Simulation summary

interstitial C solute at the asymmetric Σ75 CSL boundary (3 -4 0)/(2 -11 10) (misorientation angle 52.2°) in CsCl-structure NiAl, rank 56 among 108 sites, lowest MLIP energy first, solute density 0.81 nm⁻²
functional: r²SCAN
min. C-Ni interatomic distance, d_min: 1.90 Å
carbon solute charge by Bader partitioning: -2.17 e
C solute Voronoi volume: 7.9 Å^3